ordered Mg₀.₂Zn₀.₈S₀.₆Te₀.₄ in No. 44, on the lattice of CdZn4S3Te2 / DD-r²SCANH / calculated energy gap: 2.3 eV
ZrSeHI in No. 8 / HSE06+D3 / calculated energy gap: 2.3 eV
GaAl₂BSb₄ in No. 160 / HSE12 (remark: doubtful) / calculated energy gap: 0.3 eV
AsSe3S2F in P1 / HSE06+D3(BJ) / calculated energy gap: 1.6 eV
V₂CuGa in No. 123 / revTPSS / calculated energy gap: 0.0 eV
LaPdAs in No. 216 / B1WC / calculated energy gap: 1.2 eV
orthorhombic Cu₃Ge, +3% biaxial strain in the (010) plane / DFT-r2SCAN / calculated energy gap: 0.0 eV
Pt7Ga in Fm-3m / r²SCAN+SOC / calculated energy gap: 0.0 eV
Sr₂CaRuS₆ in No. 87 / PBEsol+DMFT / calculated energy gap: 0.3 eV
ScO in No. 194 / DFT-HSE06 / calculated energy gap: 0.0 eV
ordered In₀.₆₂₅Al₀.₃₇₅P in No. 8, on the lattice of In5Al3As8 / DFT-HSE06 / calculated energy gap: 1.5 eV
NaCaCoH₆ in No. 216 / DFT-PBEsol / calculated energy gap: 1.8 eV
ordered Sn₀.₅Ge₀.₅O₂ in No. 109 / DFT-HSE06 / calculated energy gap: 3.2 eV
Zr₂GaN in No. 8 / GAM / calculated energy gap: 0.0 eV
CdS in No. 136 / DD-r²SCANH / calculated energy gap: 2.9 eV [measured: CdS (wurtzite, P63mc): band gap = 2.53 eV (300 K)]
Ba₂C₂Te in No. 12 / DFT-PBEsol / calculated energy gap: 1.6 eV
Mg6CdZnSe8 in P4/mmm / r²SCAN+D4 (remark: doubtful: the gap is so narrow that the bands may be crossed or inverted) / calculated energy gap: 0.1 eV
HfTiNS in No. 164 / MVS / calculated energy gap: 0.0 eV
CsRbLi₄BiSb in No. 25, at 4 GPa / DFT-HSE06 / calculated energy gap: 1.4 eV
NaNbO₂ in No. 160 / GW (G0W0@HSE06) / calculated energy gap: 2.5 eV
Ba₂TaNbO₇ in No. 8 / DFT-PBEsol / calculated energy gap: 4.3 eV
Ba₃P₂Se₈ in No. 166 / MN12-SX / calculated energy gap: 1.7 eV
ordered Hf₀.₅Ti₀.₅Si in No. 31 / DFT-r2SCAN / calculated energy gap: 0.0 eV
Nb₂CuC in No. 166, on the lattice of Nb2AuC / LAK / calculated energy gap: 0.0 eV